Calculated properties

r²SCAN run on interstitial C near the interface of SiO2 on the polar faces of 4H-SiC, 0.5 Å into the 4H-SiC from interface 1, the Si face, (0001), of 4H-SiC against SiO2, bonded to 2 C + 1 Si at charge +2, bonded to 1 C + 3 Si at charge -2 (remark: one site in one model; the same calculation in HSE06 missed its lab check) finished: transition level above valence band of 4H-SiC (+2/+1) = 0.26 eV, transition level above valence band of 4H-SiC (+1/0) = 0.89 eV